Simulation summary

At the VASP (HSE06 on PBE+U geometries) level, the C dopant in Al12Ga24N36 shows a transition level referenced to the VBM of 1.220 eV, a deep-level transient spectroscopy (DLTS) peak temperature of 574 K, a luminescence photon energy of 2.30 eV and a radiative electron-capture coefficient C_n of 0.379 10⁻¹³ cm³/s. At the r2SCAN+rVV10 level, the (331) surface plane of ScAg2Al intermetallic [No. 225] shows an E_surf of 1.59 J/m^2. At the r2SCAN+rVV10 level, iron oxychloride [No. 164] shows a net magnetization of 0.00 μB/atom. According to r2SCAN+rVV10, the delta′-LiAl3 (111) surface [No. 221] has an E_surf of 0.93 J/m^2. According to r2SCAN, SrMo2As2 (strontium molybdenum arsenide) [No. 139] has a ρ of 6.76 g/cm³, an E_compound − E_competing phases of 91 meV atom⁻¹, a cohesive energy per atom of 4.33 eV atom⁻¹ and an electronic density of states at the Fermi level N(E_F) of 0.62 per eV per atom. According to r2SCAN+rVV10, AgNiNb2Se6 [R3m] has a volume per atom of 20.3 Å³ per atom. According to r2SCAN+rVV10, Al2 Ge1 Se4 [No. 1] has a net magnetization of 0.00 μB/atom. According to r2SCAN, Ba2CaBiO6 [Fm-3m] has a ρ of 6.35 g/cm³, a cohesive energy per atom of 4.79 eV atom⁻¹ and an electronic density of states at the Fermi level N(E_F) of 0.604 per eV per atom. According to our DFT code (r2SCAN), MoTe2 with Nb impurities at 10^19.8 cm⁻³, grown at 550 °C under conditions corresponding to 0.7 on a scale from anion-poor (0) to anion-rich (1) has a log₁₀(p/cm⁻³) of 19.80, an acceptor level above the valence band maximum of 0.0649 eV and a supersaturation in energy terms of -0.258 eV. According to r2SCAN, SrRuIr2B2 (strontium ruthenium iridium boride) [No. 65] has a formation energy from the elements of -0.47 eV atom⁻¹. At the PBE level, LaZrSn [P4/nmm] shows a volume per atom of 29.2 Å³ per atom. According to our DFT code (PBEsol), Ge: germanium with 4 O and 1 Sn added, and 1 Ge removed, structure 1abbd4 has a total energy change from the initial state of -0.64 eV. According to r2SCAN+rVV10, the La2 Sb3 Te1 (110) surface [No. 115] (another cut) has an E_surf of 0.72 J/m^2. At the r2SCAN+rVV10 level, strontium cyanamide [No. 140] shows a formation energy from the elements of -1.00 eV atom⁻¹. When SrCN2 (phase not stated) is measured, the formation enthalpy is -72.5 kcal/mol (298 K). At the r2SCAN level, TiNbMoB6 (titanium niobium molybdenum boride) [No. 160] shows a volume per atom of 9.2 Å³ per atom. At the a learned potential, which relaxed it where DFT didn't level, Ba2InN (barium indium nitride) [No. 11] shows a volume after relaxation with a machine-learning potential only of 28.52 Å³ per atom, a ML-potential formation energy at its own relaxed geometry of -0.496 eV atom⁻¹ and an energy above hull after MLIP-only relaxation of 48 meV atom⁻¹. At the VASP (PBEsol) level, a crystal of GeO2 with nitrogen doping of 10^16.7 per cm³, thermally annealed at 1000 °C following 1200 °C growth at anion share 0.9 under hydrogen at 10^0 bar (remark: hydrogen from H2 or its compound with the anion, whichever gives it the lower chemical potential) shows an acceptor level above the valence band maximum of 0.883 eV. According to r2SCAN, Cs2ZnCl4 [Pnma] has a formation energy from the elements of -1.99 eV atom⁻¹. As measured, it has a formation enthalpy of -1340.5 kJ/mol (298.2 K, solution calorimetry). According to r2SCAN+rVV10, the (001) surface plane of HfSnS3 (hafnium tin sulfide) [No. 62] has an ionization energy of 5.69 eV. At the PBE level, Li2La2Ge3 (lithium lanthanum germanide) [No. 63] shows a theoretical band gap of 0.00 eV. At the VASP (PBEsol with hybrid band edges) level, MoSe2 with Nb impurities at 10^20 cm⁻³, grown at 1100 °C under conditions corresponding to 0.7 on a scale from anion-poor (0) to anion-rich (1) (remark: an upper limit) shows a log10 of the compensating charge density in e/cm³ of 12. At the r2SCAN level, HfO2: monoclinic HfO2 with 1 Si added, and 1 Hf and 2 O removed, in charge state +2, structure e65bf1 shows a total energy change from the initial state of -0.66 eV. At the r2SCAN level, the (001) surface plane of CaThGe3 (calcium thorium germanide) [No. 71] shows an E_vac − E_F of 2.08 eV. According to HSE06, Cl2 F2 Hf1 [No. 139] has a theoretical direct band gap of 4.68 eV. According to PBE, LuZr2Mo6 [P-3m1] has a volume per atom of 18.6 Å³ per atom. According to HSE06, YInF6 (yttrium indium fluoride) [No. 174] has a theoretical direct band gap of 7.31 eV. According to r2SCAN, C1 Ca3 N2 S2 [No. 164] (anion: N) has a hydrolysis energy (forming NH3) of -0.93 eV per H₂O. At the DFT code (PBE) level, the Al–GaAs(110) junction with 2 ML of MgSe inserted at the interface shows a Φ_Bn of 1.38 eV, a log10 of the mid-gap state density of 13.23 per eV and cm² and a W_sep of 0.922 J/m^2. At the r2SCAN level, the H_i defect in Al3 B2 Li1 O8 [No. 14] shows an E_bind (single H interstitial) of -3.50 eV, a ΔV_rel(H_i) of 3.7 Å^3 and a H-induced change in net cell magnetic moment (one atom added) of 1 μ_B. According to r2SCAN, the H_i defect in LaMg3 intermetallic [No. 225] has an E_bind (single H interstitial) of 0.29 eV, a ΔV_rel(H_i) of -0.9 Å^3 and a H-induced change in net cell magnetic moment (one atom added) of 0.00 μ_B. At the PBE level, ThOsSi (thorium osmium silicide) [No. 129] shows a volume per atom of 20.8 Å³ per atom. According to r2SCAN, Rh2Te (rhodium telluride) [No. 63] has a ρ of 8.65 g/cm³, a cohesive energy per atom of 4.60 eV atom⁻¹ and an electronic density of states at the Fermi level N(E_F) of 0.54 per eV per atom.